Simulation summary

- WTa₇ (#115): HSE06 (remark: doubtful: it includes the strain energy of another functional's geometry) alloy formation energy referenced to the Pm3̄n phases of tungsten and tantalum 10.85 meV/atom